RPBE ΔSCF on r2SCAN+rVV10 geometries predicts that a surface Co atom (bonded to 9 Co, and to Cl of the adsorbate; 0.1 Å above the adsorbate-free surface's top heavy atom; one of 5 alike) beside the adsorbed product of the step TiCl4 → TiCl3* + Cl* on pristine cobalt (0001) substrate (1.19 nm⁻² coverage) (remark: its lab check passed, but had no case like this; its calibration, in a metal, may not carry over; the product may have lower forms; about the mean of a spin-split line) has a BE(Co 2p3/2) relative to the Fermi edge with single-line experimental calibration of 778.09 eV.